According to HSE06, CuCsO (I4/mmm) (temperature: 300) has a lattice thermal conductivity along the most conductive direction at room temperature from the Boltzmann transport equation with HSE06 of 0.88 W/m-K, a directionally averaged lattice thermal conductivity κL of the isotopically pure crystal at room temperature from the HSE06 phonon BTE of 0.84 W/m-K, a four-phonon scattering rate normalized to the total rate for heat-carrying phonons at room temperature (BTE at the HSE06 level) of 16.5 %, a phonon MFP at 50% of cumulative κL at room temperature from the HSE06 Boltzmann transport equation of 9.1 nm, an aa component of the lattice thermal conductivity tensor at room temperature (phonon Boltzmann equation, DFT-HSE06) of 0.83 W/m-K and a lattice thermal conductivity along the b axis at room temperature from the Boltzmann transport equation with HSE06 of 0.83 W/m-K.
At the r²SCAN+rVV10 level, LuOBr (P4/nmm) shows a magnetic moment of 0.0 μB/atom.
At the r2SCAN level, the IrV₆Si (201) surface (Pm-3) shows a surface formation energy of 3.0 J/m².
At the r2SCAN level, Co₅Mn₄Li₃Sb₄ (P-43m) shows a calculated density of 7.77 g cm⁻³, an energy above the convex hull of competing phases of 162 meV atom⁻¹, an energy of cohesion of 3.39 eV atom⁻¹ and a DOS at EF of 0.37 per eV per atom.
According to Boltzmann equation in r²SCAN+rVV10, InCuTeS (I2₁2₁2₁) has a proportion of κL due to wave-like phonon tunnelling at room temperature (Boltzmann equation, r2SCAN) of 1.45 %, a max-to-min anisotropy ratio of the phonon thermal conductivity at room temperature from r²SCAN BTE calculations of 1.33, a lowest principal lattice thermal conductivity at room temperature from the phonon Boltzmann equation with r2SCAN force constants of 4.57 W/m-K, a r2SCAN BTE mode-averaged phonon linewidth normalized by frequency at room temperature of 1.88 % and an isotropically averaged lattice contribution to the thermal conductivity at room temperature (vdW-corrected r2SCAN) of 5.5 W/m-K.
At the r²SCAN, at 300 K with vibrations level, AlGa₄Co (I4/mcm) shows a mean atomic volume at room temperature (r²SCAN, lattice vibrations included) of 15.59 Å³ per atom.
At the r2SCAN level, the (101) surface of Li5Ni4AlTi2O12 (C2) shows an ionization energy of 4.9 eV.
At the HSE06, with r²SCAN's spin-orbit correction level, BiCaO₃ (R3) (wavelength: 430, thickness: 400, diameter: 20, bias: 0.8, gap: HSE06, bands: semilocal) shows a calculated photodiode band gap of 1.69 eV.
According to r²SCAN, Reuss's bound at 300 K, SiOS (I4₁/a) has a r2SCAN Reuss-averaged bulk modulus at room temperature of 15.7 GPa.
According to PBE0, Ba2SiO3(CN2) (P-62m) has a total (electronic + ionic) dielectric constant of 8.
At the PBEsol level, ThSi2-type YSi2 (I41/amd) shows a magnetic moment of 0.0 μB/atom.
At the Boltzmann equation in r²SCAN+rVV10 level, CdTlRbSe₃ (Cc) (temperature: 300) shows a BTE-calculated mean phonon thermal conductivity κph at room temperature using the r²SCAN functional of 0.36 W/m-K, a lowest principal lattice thermal conductivity at room temperature from the phonon Boltzmann equation with r2SCAN force constants of 0.24 W/m-K, a max-to-min anisotropy ratio of the phonon thermal conductivity at room temperature from r²SCAN BTE calculations of 1.76, a mean phonon Γ/ω (r2SCAN+vdW, 300 K) of 4.7 % and a wave-like tunneling fraction of the lattice thermal conductivity at room temperature from r2SCAN with van der Waals corrections of 49 %.
According to vdW-DF-cx, RhSr₃ (C2/m) has a magnetic moment of 0.0 μB/atom.
At the HSE06 level, pyrite-type platinum pernitride shows a calculated minimum direct energy gap of 2.74 eV.
At the HSE06 level, CoLa₂BaS₅ (I4/mcm) shows a calculated energy gap of 2.5 eV.
According to r²SCAN+rVV10, with independent particles, Os2AgB3 (P-3m1) has a k_film(193 nm) of 2.01, a thin-film refractive index (n) at λ = 193 nm of 2.21 and a thickness for OD 3 at 193 nm of 52 nm.
According to r2SCAN, α-WLa₂O₆ has a r2SCAN BTE mean free path Λ50 at 50% thermal conductivity accumulation at room temperature of 23.7 nm and a relative weight of four-phonon processes in the scattering of heat-conducting phonons at room temperature (r2SCAN Boltzmann transport) of 9.1 %.
According to r2SCAN, CsPt10As3 (Amm2) has a volume per atom of 19 Å³ per atom.
At the r2SCAN level, the Ag₄Cs₇ (11-24) surface (P3) (remark: perhaps lowered by a distortion) shows a surface formation energy of 0.1 J/m².
At the r²SCAN's bands fitted to HSE06's (with spin-orbit coupling) level, Ni₃Cd₂O₈ (C2/m) (temperature: 600, bands: hse06, doping: 21) shows a HSE06+SOC band gap of the bands used (negative for band overlap) of 2.13 eV.
At the r2SCAN level, hexagonal RuHfP shows a ΔEf of -1.2 eV atom⁻¹.
At the r²SCAN+D4 level, TaGe₂P₄ (R3m) shows a volume per atom of 20 Å³ per atom.
At the r2SCAN level, perovskite lanthanum yttrium oxide shows a volume per atom of 15 Å³ per atom.
According to Boltzmann equation in PET-MAD, on a structure that the potential relaxed and DFT didn't, Mg2GaAsN4 (I-4) (temperature: 300) has a MLIP-BTE fraction of phonon thermal conductivity arising from intermode tunneling at room temperature of 0.20 %, a relative contribution of four-phonon processes to the scattering of heat-carrying modes at room temperature, from the Boltzmann transport equation with a machine-learned potential of 1.8 %, a phonon mean free path at 50% cumulative lattice thermal conductivity at room temperature (BTE, machine-learning potential) of 170.6 nm, a lattice thermal conductivity κa at room temperature (Boltzmann transport, ML potential) of 53.03 W/m-K, a MLIP-based phonon thermal conductivity in the b direction at room temperature from Boltzmann transport theory of 53.03 W/m-K and a κL along c at room temperature (MLIP-BTE) of 58.38 W/m-K.